Calculated properties

Tb₃Au₅Zn₆ (Immm) by phonons alone in r2SCAN, at 300 K → r2SCAN electron mean free path at 300 K 5.1 nm
NbMnFe₂Co₄ (I4/mmm) by phonons alone in PBEsol, with the spins held in order, at 300 K → intrinsic (phonon-limited) resistivity ρ at 300 K 22.90 μΩ cm, electron MFP for e-ph scattering ℓe-ph(300 K) 8.5 nm